NaNpO2(CO3) (Pmn2_1) by r²SCAN and HSE06 → centre of the most intense infrared absorption band 1507 1/cm, integrated intensity of the strongest infrared absorption band 2070 km/mol, ΣI_IR 5197 km/mol, highest polar LO phonon frequency 1616 1/cm
Mg2CdZn2Te5 (I-4m2) by r²SCAN+rVV10 and r²SCAN → centre of the most intense infrared absorption band 245 1/cm, integrated intensity of the strongest infrared absorption band 585 km/mol, ΣI_IR 1930 km/mol, highest polar LO phonon frequency 302 1/cm
Sr2Mn(OH)6 (P2_1/c) by r²SCAN+U and HSE06 → centre of the most intense infrared absorption band 3723 1/cm, integrated intensity of the strongest infrared absorption band 652 km/mol, ΣI_IR 7214 km/mol, highest polar LO phonon frequency 3734 1/cm
SrCoOSe (P6_3mc) by r²SCAN and HSE06 → centre of the most intense infrared absorption band 572 1/cm, integrated intensity of the strongest infrared absorption band 598 km/mol, ΣI_IR 1422 km/mol, highest polar LO phonon frequency 648 1/cm
wurtzstannite Cu2CdGeS4 by r2SCAN → centre of the most intense infrared absorption band 365 1/cm, integrated intensity of the strongest infrared absorption band 257 km/mol, ΣI_IR 1615 km/mol, highest polar LO phonon frequency 396 1/cm
Y2CuO4 (I4/mmm) by r²SCAN and HSE06 → centre of the most intense infrared absorption band 294 1/cm, integrated intensity of the strongest infrared absorption band 1504 km/mol, ΣI_IR 5474 km/mol, highest polar LO phonon frequency 701 1/cm
Rb2MnSe2 (Ibam) by r²SCAN+rVV10 and HSE06 → centre of the most intense infrared absorption band 200 1/cm, integrated intensity of the strongest infrared absorption band 192 km/mol, ΣI_IR 499 km/mol, highest polar LO phonon frequency 237 1/cm
SrGe(BO3)2 (R-3) by r2SCAN → centre of the most intense infrared absorption band 1245 1/cm, integrated intensity of the strongest infrared absorption band 5304 km/mol, ΣI_IR 8282 km/mol, highest polar LO phonon frequency 1405 1/cm
weissbergite (TlSbS2) by r²SCAN+rVV10 and r²SCAN → centre of the most intense infrared absorption band 107 1/cm, integrated intensity of the strongest infrared absorption band 686 km/mol, ΣI_IR 2067 km/mol, highest polar LO phonon frequency 350 1/cm
MgO2 (Pa-3) by r2SCAN → centre of the most intense infrared absorption band 428 1/cm, integrated intensity of the strongest infrared absorption band 416 km/mol, ΣI_IR 893 km/mol, highest polar LO phonon frequency 599 1/cm
Mg4CdS5 (P3m1) by r2SCAN → centre of the most intense infrared absorption band 333 1/cm, integrated intensity of the strongest infrared absorption band 1086 km/mol, ΣI_IR 3651 km/mol, highest polar LO phonon frequency 423 1/cm
Sr3Ga4O9 (P-1) by r2SCAN → centre of the most intense infrared absorption band 499 1/cm, integrated intensity of the strongest infrared absorption band 951 km/mol, ΣI_IR 8222 km/mol, highest polar LO phonon frequency 768 1/cm